First-principles data

crystal & space group & functional & remark & hole eff. mass (directional harmonic avg.) [mₑ] \\
\hline
ordered MgS$_{0.75}$Te$_{0.25}$ & Cm & vdW-DF-cx & doubtful & 0.655 \\